HSE06 ΔSCF on r²SCAN+rVV10 geometries gives a surface Ti atom (bonded to 5 O, and to Cl of the adsorbate; 0.9 Å below the adsorbate-free surface's top heavy atom) beside reacted MoO2Cl2 (split into ClMoO2 (on O and Ti) and Cl (on Ti)) on clean rutile-TiO$_2$(110) slab (coverage = 0.87/nm2) (remark: its lab check passed, but had no case like this; its calibration, in a metal, may not carry over; other products may be lower; less sure, as electrons probably drifted into a level that the hole pulls down; less sure for a transition metal in a compound) a binding energy E$_b$ of the titanium 2p3/2 level with respect to the vacuum level of the surface without adsorbates (calibrated to one measured line) of 464.21 eV.
PBEsol ΔSCF on r²SCAN+rVV10 geometries gives a surface Ti atom (bonded to 5 N, and to P of the adsorbate; 0.1 Å below the adsorbate-free surface's top heavy atom) beside reacted PCl3 (split into Cl2P (on Ti) and Cl (on Ti)) on bare (100) face of TiN (coverage = 0.86/nm2) (remark: its lab check passed, but had no case like this; its calibration, in a metal, may not carry over; other products may be lower) a BE(Ti 2p3/2) relative to the Fermi edge with single-line experimental calibration of 454.73 eV.